DFT results

Calculations on KNb₃S₆ [P3̄m1] (wavelength: 555, thickness: 200) with r²SCAN, from the optical spectrum yield a plasma energy of the free electrons of 2.18 eV.

Calculations on NbO₄Pm [C2/c] with r²SCAN yield a volume of 13.2 Å³/atom.

Calculations on AlBMg [F4̄3m] with r²SCAN, for the best-conducting or the mean polarisation yield a photon energy at which transitions between bands give an ε2 of 1 for the best-conducting or the mean polarisation of 2.75 eV.

With r²SCAN+rVV10, we obtain for ordered La₃In₀.₅Ga₀.₅ [P4/mmm] a formation energy of -0.36 eV/atom.

With r²SCAN, we obtain for thallium(III) selenide (Tl₂Se₃) [C2/c] a calculated band gap of 0.83 eV.

With r²SCAN, we obtain for CuSiTh [P6̄m2] a density of 8.87 g/cm³, an energy above competing phases of -55 meV/atom, a cohesive energy of 5.51 eV/atom and a states at Fermi level of 0.60 per eV per atom.

Calculations on MoO3 [P21/c] with HSE06 yield a calculated band gap of 3.12 eV. In the lab, MoO3 (Pnma) shows a band gap of 2.9 eV (direct).

With GGA-PBEsol, we obtain for Bi₂KO₆Sr [I4̄2m] a volume of 14.9 Å³/atom.

Calculations on GeS₂Se₂Zn₂ [Fmm2] with an independent-particle absorption spectrum (r²SCAN, shifted to HSE06's gap) yield a birefringence at 589 nm of 0.059, a refractive index at 589 nm of 2.60 and a calculated height of the onset of absorption above the band gap of 0.05 eV.

Calculations on GeHg₂O₄ [Fddd] with r²SCAN yield an electron effective mass of 0.42 m_e.

With PBEsol, quasi-harmonic to first order, we obtain for CaDyH₆Re [F4̄3m] a mean linear thermal expansion at 300 K by PBEsol of 15.8 10⁻⁶/K and a mean Grüneisen parameter at 300 K by PBEsol of 1.69.

With GGA-PBEsol, we obtain for NbPb₄Se₂ [P3m1] a lowest plasma frequency of any direction of 1.43 eV, a highest plasma frequency of any direction of 6.25 eV, a root-mean-square Fermi velocity of 8.18 10⁵ m/s, a resistivity times mean free path of 16.3 10⁻¹⁶ Ω m², a resistivity times mean free path, along the best axis of 11.3 10⁻¹⁶ Ω m² and a resistivity times mean free path, along the worst axis of 137.0 10⁻¹⁶ Ω m².

Calculations on I₄O₃Tl₂ [Cm] with r²SCAN+rVV10 yield a magnetic moment of 0.00 μB/atom.

Calculations on Ba₂GaNi [Cmcm] with r²SCAN yield a volume of 37.9 Å³/atom.

With r²SCAN+rVV10, we obtain for ordered Cs₂Te₀.₅S₂.₅ [Pmn2₁] a largest Brillouin figure n⁷p²/ρv of 3734.3 10⁻⁹ m² s/kg, a change of the mean refractive index with pressure of 87.88 10⁻³ per GPa, a largest stress-optic coefficient of 77.3 per TPa and a largest acousto-optic figure of merit for longitudinal sound of 256.47 10⁻¹⁵ s³/kg.

With r²SCAN+rVV10, at 0 K, by one route, we obtain for H5O2F [C2] a spontaneous polarisation of 33.8 μC/cm².

Calculations on LaNi₂Sb₂ [P4/nmm] with r²SCAN yield a density of 8.19 g/cm³, an energy above competing phases of -23 meV/atom, a cohesive energy of 4.39 eV/atom and a states at Fermi level of 0.42 per eV per atom.

Calculations on BrClPdS [P1̄] with HSE06 yield a calculated band gap of 2.34 eV.

Calculations on CaGe₂Pd₂ [I4/mmm] (element: Ge) with PBEsol, harmonic yield a root-mean-square displacement of Ge along one axis at 298 K by PBEsol of 0.101 Å.

Calculations on CuKSr₂ [P3̄m1] with phonons alone in PBEsol, at 300 K yield a mean free path of electrons at 300 K of 18.6 nm.

With r²SCAN+rVV10, we obtain for GeIS₂Sb [P2₁/m] a magnetic moment of 0.00 μB/atom.

Calculations on B11 AgTi [P4/nmm] with GGA-PBEsol yield a resistivity at 300 K of a square wire 8 nm wide of 17.5 μΩ cm.

With r²SCAN+rVV10, from the optical spectrum, we obtain for Hf₂MgN₃ [P3̄m1] a plasma energy of the free electrons of 4.69 eV.

With r²SCAN, we obtain for lithium orthogermanate (Li₄GeO₄) [Cmcm] a magnetic moment of 0.00 μB/atom.